Simulation summary

At the HSE06 on r2SCAN+rVV10 geometries level, wurtzite AlN with La on 8.33% of the cation sites, with the dopants filling adjacent basal planes in turn (stress-free, Al44La4N48 cell, lowest unconstrained path found for polarization reversal in 48 formula units) (remark: not checked against measurements) shows a polarization switching barrier of 66.1 meV per formula unit.
According to LC-ωPBE-D3(BJ)/SMD//B3LYP-D4 with no outer waters, [La(H2O)9]³⁺(aq) + C2H6O7P2²⁻(aq) ⇌ [La(C2H6O7P2)(H2O)6]⁺(aq) + 3 H2O (ligand, in any protonation state: 1-hydroxyethane-1,1-diphosphonate) (remark: the same calculation in ωB97M-V/SMD missed its lab check; the method's mean absolute error on like measurements is 8.8 log units) has a lg K for complex formation at 25 °C of 15.6.